Computed values

compound; symmetry; case; functional; remark; work function φ [eV]
(100)-oriented tetragonal AlCuFe surface; P4/nmm; 4.4 Å thick layer; r²SCAN+SOC; -; 4.1
(110)-oriented tetragonal Ni2V3 surface; I4/mmm; 3.5 Å thick layer; PBEsol; -; 4.3
(110)-oriented tetragonal ZrHf2C3 surface; I4/mmm; 6.9 Å thick layer; r2SCAN; -; 3.8
rhombohedral Sb3Se4; R-3m; atomically thin sheet, 1 monolayer; r²SCAN+D3(BJ); doubtful; 4.5
Y2CuSe; Cmcm; (100) surface, 11.6 Å film; LDA; -; 3.1
Sc3Ir2Ga4; C2/m; (110) surface, 7.8 Å film; PBEsol; -; 4.3
(010)-oriented monoclinic Bi3SbTe2 surface; C2/c; 13.9 Å thick layer; vdW-DF-cx; -; 3.8
Sn3Y; -; (111)-cut slab, t ≈ 11 Å, outermost Sn atoms replaced with Pd; r2SCAN; -; 3.0
InRh2Ta2; -; (001)-cut slab, ~8 Å thick, indexed on the ordered crystal's axes; r2SCAN; -; 4.6
(010)-oriented orthorhombic Co3Fe2Mn surface; Cmmm; 12.0 Å thick layer; PBEsol; -; 5.0
(10-10)-oriented hexagonal GaScMg surface; P6_3/mmc; 12.3 Å thick layer; r²SCAN+SOC; -; 3.9
Ti2NiAu; P4mm; (110) surface, 8.9 Å film; BEEF-vdW; -; 4.5